First-principles data

Tetrakis(dimethylamido)zirconium adsorbed on a full inhibitor layer of bis(dimethylamino)dimethylsilane (bound by SiMe2(NMe2)2 → SiC4H12N* + C2H6N*; 1.3 per nm²) on bare W(110) (1.48 nm² cell) was studied in r²SCAN+rVV10 (remark: not checked against measurements), where its molecular adsorption energy (negative if bound) equals -0.80 eV.
Within optB88-vdW//r²SCAN+rVV10, acetone adsorbed on methylated a-SiO2 slab modeling SiOCH, bearing 2.8 Si-CH3 groups and 1.4 OH groups per nm² (1.45 nm² supercell) (remark: not checked against measurements; one patch of a glass that a learned potential made; the slab may have a lower form) is found to have a molecular adsorption energy (negative if bound) of -0.98 eV.
Within r²SCAN+rVV10, tetrakis(dimethylamido)hafnium adsorbed on a full inhibitor layer of bis(dimethylamino)dimethylsilane (bound by SiMe2(NMe2)2 + 2 H* → SiC4H13N* + C2H7N; 2.0 per nm²) on amorphous WO3 surface bearing 4.1 OH groups per square nanometer, a model of the native oxide on W metal (1.46 nm² supercell) (remark: not checked against measurements; one patch of a glass that a learned potential made; other bonds change too) is found to have a molecular adsorption energy (negative if bound) of -0.74 eV.
Bis(ethylcyclopentadienyl)ruthenium adsorbed on a full inhibitor layer of trimethoxy(propyl)silane (bound by Si(nPr)(OMe)3 → SiC6H15O3* + ½ H2; 1.9 per nm²), less one molecule per cell, on bare Ru(0001) surface (1.57 nm² supercell) was studied in rev-vdW-DF2//r²SCAN+rVV10 (remark: not checked against measurements), where its molecular adsorption energy (negative if bound) equals -0.83 eV.
Within optB88-vdW//r²SCAN+rVV10, MoCl5 adsorbed on a full inhibitor layer of bis(dimethylamino)dimethylsilane (bound by SiMe2(NMe2)2 → SiC6H17N2* + ½ H2; 2.0 per nm²) on bare Mo(110) surface (1.54 nm² supercell) (remark: not checked against measurements; the adsorbed precursor is ionized, so this holds only at about one per cell) is found to have a molecular adsorption energy (negative if bound) of -2.51 eV.
Within rev-vdW-DF2//r²SCAN+rVV10, tetrakis(tert-butoxo)hafnium adsorbed on a full inhibitor layer of acetylacetone (enol) (bound by Hacac → C5H7O2* + ½ H2; 2.7 per nm²), less one molecule per cell, on bare Cu(111) surface (1.48 nm² supercell) (remark: not checked against measurements; the inhibitors move aside, over an unknown barrier) is found to have a molecular adsorption energy (negative if bound) of -0.89 eV.
Tetrakis(dimethylamido)hafnium adsorbed on a full inhibitor layer of acetic acid (bound by AcOH + OH* → C2H3O2* + H2O; 3.8 per nm²) on OH-terminated disordered RuO2 layer on Ru(0001) at 3.8 OH/nm², modelling native ruthenium oxide (1.57 nm² supercell) was studied in r²SCAN+rVV10 (remark: not checked against measurements; one patch of a glass that a learned potential made), where its molecular adsorption energy (negative if bound) equals -1.44 eV.
Within ωB97M-V//r²SCAN+rVV10, Si3H8 adsorbed on Si(100)-(2×1), with one H on each dimer atom (1.18 nm² cell) (remark: not checked against measurements) is found to have a molecular adsorption energy (negative if bound) of -0.62 eV.
Within HSE06-D3(BJ)//r²SCAN+rVV10, Mo(CO)6 adsorbed on a full inhibitor layer of 2,2,6,6-tetramethyl-3,5-heptanedione (enol) (bound by Hthd + NH2* → C11H19O2* + NH3; 1.7 per nm²) on a-Si3N4 slab terminated by NH2 (4.3 nm⁻²) and NH (4.3 nm⁻²) (1.16 nm² supercell) (remark: not checked against measurements; one patch of a glass that a learned potential made; the slab has a lower form) is found to have a molecular adsorption energy (negative if bound) of -0.45 eV.
Methoxo(methyl)bis(methylcyclopentadienyl)hafnium adsorbed on a full inhibitor layer of butylphosphonic acid (bound by BuPO3H2 + OH* → PC4H10O3* + H2O; 3.3 per nm²) on amorphous HfO2 surface with an OH density of 6.7 nm⁻² (1.19 nm² supercell) was studied in ωB97M-V//r²SCAN+rVV10 (remark: not checked against measurements; one patch of a glass that a learned potential made), where its molecular adsorption energy (negative if bound) equals -1.06 eV.
(benzene)(1,3-cyclohexadiene)ruthenium adsorbed on a full inhibitor layer of aniline (bound by aniline → C6H6N* + ½ H2; 4.5 per nm²) on TiN(100) (clean surface) (1.78 nm² supercell) was studied in optB88-vdW//r²SCAN+rVV10 (remark: not checked against measurements), where its molecular adsorption energy (negative if bound) equals -0.70 eV.
Within optB88-vdW//r²SCAN+rVV10, MoOCl4 adsorbed on hydroxylated m-ZrO2(-111) with 4.5 bridging OH/nm² (1.33 nm² supercell) (remark: not checked against measurements; includes a rearrangement of the surface) is found to have a molecular adsorption energy (negative if bound) of -2.21 eV.
Within rev-vdW-DF2//r²SCAN+rVV10, MoCl5 adsorbed on a full inhibitor layer of butyl(dimethylamino)dimethylsilane (bound by SiMe2(nBu)(NMe2) + H* → SiC6H15* + C2H7N; 2.7 per nm²), less one molecule per cell, on amorphous Al2O3 with 7.2 OH per nm² (1.11 nm² cell) (remark: not checked against measurements; one patch of a glass that a learned potential made; the reference layer relaxed to a lower form; the slab has a lower form) is found to have a molecular adsorption energy (negative if bound) of -0.98 eV.
HfCl4 adsorbed on a full inhibitor layer of pyridine (bound by pyridine + H* → C5H6N*; 1.4 per nm²), less one molecule per cell, on amorphous TiO2 surface with an OH density of 4.1 nm⁻² (1.46 nm² supercell) was studied in rev-vdW-DF2//r²SCAN+rVV10 (remark: not checked against measurements; one patch of a glass that a learned potential made), where its molecular adsorption energy (negative if bound) equals -2.05 eV.
H2 adsorbed on amorphous MoO3 with 4.1 OH per nm² (a model of molybdenum's native oxide) (1.46 nm² cell) was studied in optB88-vdW//r²SCAN+rVV10 (remark: not checked against measurements; one patch of a glass that a learned potential made), where its molecular adsorption energy (negative if bound) equals -0.14 eV.
Aniline adsorbed on bare tetragonal W2N(001), of the β-Mo2N type (1.46 nm² supercell) was studied in r²SCAN+rVV10 (remark: not checked against measurements; the slab has a lower form), where its molecular adsorption energy (negative if bound) equals -3.53 eV.
Within optB88-vdW//r²SCAN+rVV10, H2 adsorbed on amorphous Ta2O5 slab with a surface OH density of 4.7 nm⁻² bearing the O-Ru(CO)3(tmm·H)* species from addition of Ru(tmm)(CO)3 to O-H* (1.27 nm² supercell) (remark: not checked against measurements; one patch of a glass that a learned potential made; the slab has a lower form) is found to have a molecular adsorption energy (negative if bound) of -0.29 eV.